Task: estimate the the study of doping limits (r²SCAN, against HSE06's band edges) result for CaTiSiO5 (C2/c).
Answer: p-type doping limit above the valence-band top 1.77 eV and n-type doping limit below the conduction-band bottom -0.28 eV

Task: estimate the the study of doping limits (r²SCAN+rVV10, against HSE06's band edges) result for CsNdSe2 (R-3m).
Answer: p-type doping limit above the valence-band top -0.29 eV, n-type doping limit below the conduction-band bottom -0.93 eV and higher doping limit -0.29 eV

Q: What does the study of doping limits (r²SCAN+rVV10, against HSE06's band edges) give for chalcopyrite BeGeP2?
A: The p-type doping limit above the valence-band top is -0.17 eV and the n-type doping limit below the conduction-band bottom is -0.21 eV.

Q: What does the study of doping limits (r²SCAN, against HSE06's band edges) give for LaZnPO (P4/nmm)?
A: The p-type doping limit above the valence-band top is 0.01 eV and the n-type doping limit below the conduction-band bottom is 0.03 eV.

Q: What does the study of doping limits (r²SCAN, against HSE06's band edges) give for CsGaTeSe (C2/c)?
A: The p-type doping limit above the valence-band top is -0.03 eV, the n-type doping limit below the conduction-band bottom is 0.29 eV and the higher doping limit is 0.29 eV.

Task: estimate the the study of doping limits (r²SCAN, against HSE06's band edges) result for RbYSe2 (R-3m).
Answer: p-type doping limit above the valence-band top -0.31 eV and n-type doping limit below the conduction-band bottom -0.84 eV

Q: What does the study of doping limits (r²SCAN, against HSE06's band edges) give for MgAl2SiP4 (Pmn2_1)?
A: The p-type doping limit above the valence-band top is 0.89 eV, the n-type doping limit below the conduction-band bottom is 0.43 eV and the lower doping limit is 0.43 eV.

Task: estimate the the study of doping limits (r²SCAN, against HSE06's band edges) result for ordered RuSe0.25S1.75 (R3).
Answer: p-type doping limit above the valence-band top -0.32 eV and n-type doping limit below the conduction-band bottom -1.31 eV

Task: estimate the the study of doping limits (r²SCAN+rVV10, against HSE06's band edges) result for Cs2YBiS4 (P2/c).
Answer: p-type doping limit above the valence-band top 0.14 eV, n-type doping limit below the conduction-band bottom 1.07 eV and higher doping limit 1.07 eV

Task: estimate the the study of doping limits (r²SCAN, against HSE06's band edges) result for CsGe (P-43n).
Answer: p-type doping limit above the valence-band top -0.06 eV, n-type doping limit below the conduction-band bottom 0.19 eV and lower doping limit -0.06 eV

Q: What does the study of doping limits (r²SCAN+rVV10, against HSE06's band edges) give for Mg15RuS16 (Im-3m)?
A: The p-type doping limit above the valence-band top is -0.34 eV and the n-type doping limit below the conduction-band bottom is 2.00 eV.

Task: estimate the the study of doping limits (r²SCAN, against HSE06's band edges) result for Ga2O3 (Ia-3).
Answer: p-type doping limit above the valence-band top 1.42 eV and n-type doping limit below the conduction-band bottom -0.66 eV

Q: What does the study of doping limits (r²SCAN, against HSE06's band edges) give for HfTiO4 (P2/c)?
A: The p-type doping limit above the valence-band top is 1.66 eV and the n-type doping limit below the conduction-band bottom is 0.23 eV.

Task: estimate the the study of doping limits (r²SCAN, against HSE06's band edges) result for RbTh2P3 (P-3m1).
Answer: p-type doping limit above the valence-band top 0.40 eV and n-type doping limit below the conduction-band bottom -0.59 eV

Task: estimate the the study of doping limits (r²SCAN+rVV10, against HSE06's band edges) result for CdS2 (Pbca).
Answer: p-type doping limit above the valence-band top -0.74 eV and n-type doping limit below the conduction-band bottom 0.93 eV

Task: estimate the the study of doping limits (r²SCAN, against HSE06's band edges) result for LiCu2AsS4 (I-42m).
Answer: p-type doping limit above the valence-band top -0.38 eV and n-type doping limit below the conduction-band bottom 0.66 eV